DFT results

formula  symmetry  experimental value  theory  remark  total magnetic moment per atom [Bohr magnetons per atom]
inverse spinel NiFe<sub>2</sub>O<sub>4</sub>  Imma  NiFe2O4 (inverse spinel, Fd-3m): saturation moment per atom 0.329 μB (0 K)  PBE+U  -  0.29
LiCuMoO<sub>4</sub>  I-4  -  DFT (r2SCAN)  -  0.00
ReNi2  P63/mmc  -  DFT (r2SCAN)  -  0.40
LiNiOF  P4/nmm  -  r²SCAN+U  -  0.00
Ba<sub>2</sub>LaNbO<sub>6</sub>  C2/m  -  DFT (PBEsol)  -  0.00
CaMn2F6  C2/c  -  DFT (r2SCAN)  -  0.00
Na<sub>2</sub>InSb  Fm-3m  -  r²SCAN+rVV10  -  0.00
LaCeTeF<sub>4</sub>  R3m  -  r²SCAN+U  the magnetic order is undecided  0.14
TcP<sub>4</sub>  Pbca  -  DFT (r2SCAN)  -  0.00
MgTi2SnO6  P-3  -  r²SCAN+rVV10  -  0.00
Li3MnH6  #146  -  DFT (r2SCAN)  -  0.20
CoZnGe  F-43m  -  DFT (r2SCAN)  -  0.00
Co<sub>5</sub>H  P-3m1  -  DFT (r2SCAN)  -  1.46
half-Heusler TiRhSb  F-43m  -  DFT (r2SCAN)  -  0.00
KMn<sub>3</sub>AsTe<sub>2</sub>  Immm  -  DFT (r2SCAN)  -  0.00
KZn3InO5  #11  -  DFT (r2SCAN)  -  0.00
Na<sub>3</sub>Pt<sub>4</sub>Ge<sub>4</sub>  I-43m  -  DFT (r2SCAN)  -  0.00
AgBi2O2Cl3  I4/mmm  -  r²SCAN+rVV10  -  0.00
Cs2MoRe2As3  Amm2  -  DFT (PBE)  -  0.00
TlGdS<sub>2</sub>  R-3m  -  r²SCAN+rVV10  -  0.00
sanguite (KCuCl3)  P21/c  -  DFT (r2SCAN)  -  0.00
RbBiTi<sub>2</sub>O<sub>6</sub>  I4mm  -  r²SCAN+rVV10  -  0.00
CaThI<sub>4</sub>  P3m1  -  r²SCAN+rVV10  -  0.00
Nb<sub>3</sub>V<sub>3</sub>O<sub>13</sub>  Cm  -  DFT (r2SCAN)  -  0.18